monoclinic ordered YInSc₂Al₀.₅Ga₁.₅N₆ (C2)
functional: GGA-PBEsol
remark: doubtful: it includes the strain energy of another functional's geometry
formation energy per atom: -1.05 eV per atom

hexagonal MgAu₂Al (P6₃/mmc), Sn substitutional on Al (SnAl), 1 in every 8 substituted
functional: GGA-PBE
density of electronic states g(E) within roughly 0.4 eV on either side of the Fermi level: 0.234 states/eV per atom